Calculated properties

r²SCAN+rVV10 run on alpha-ClCs, temperature: 300 K finished: frequency below which heat is carried (50%) = 35 cm-1, frequency below which heat is carried (90%) = 72 cm-1
r²SCAN run on C₄FeY₂ (space group Ibam) finished: mean on site force constant (Y) = 171 N/m, mean on site force constant (Fe) = 326 N/m, mean on site force constant (C) = 335 N/m
r²SCAN+rVV10 and r²SCAN run on Ga₂Se₂Te (space group I4₁md) (remark: signs depend on the cell's orientation) finished: piezoelectric strain coefficient (d15) = -2.0 pC/N, piezoelectric strain coefficient (d31) = -1.4 pC/N, piezoelectric strain coefficient (d33) = 1.5 pC/N
r²SCAN run on NaP₂ (space group C2/m), temperature: 300 K finished: median speed (heat carriers along the worst direction) = 1.6 km/s, median lifetime (heat carriers along the worst direction) = 4.0 ps
HSE06 + spin-orbit coupling run on kesterite Cu₂Se₄SnZn (space group I4̄), n-type carriers finished: Seebeck coefficient at 900 K (doping 1e+18 per cm³) = -370 μV/K, Seebeck coefficient at 900 K (doping 1e+19 per cm³) = -218 μV/K, Seebeck coefficient at 900 K (doping 1e+20 per cm³) = -133 μV/K
r²SCAN run on GaInS₂Se₂Zn (space group P1) (remark: signs depend on the cell's orientation) finished: piezoelectric stress coefficient (e31) = -0.05 C/m², piezoelectric stress coefficient (e32) = 0.05 C/m², piezoelectric stress coefficient (e33) = 0.00 C/m², piezoelectric stress coefficient (e34) = 0.01 C/m², piezoelectric stress coefficient (e35) = -0.04 C/m², piezoelectric stress coefficient (e36) = 0.21 C/m²
HSE06 + spin-orbit coupling run on ordered AgInTe₀.₅Se₁.₅ (space group C2), holes in the valence band finished: Seebeck coefficient at 600 K (doping 1e+18 per cm³) = 571 μV/K, Seebeck coefficient at 600 K (doping 1e+19 per cm³) = 377 μV/K, Seebeck coefficient at 600 K (doping 1e+20 per cm³) = 205 μV/K, Seebeck coefficient at 600 K (doping 1e+21 per cm³) = 85 μV/K
r²SCAN run on SrAl2Si2O8 (space group C2/c) finished: static dielectric constant = 7.3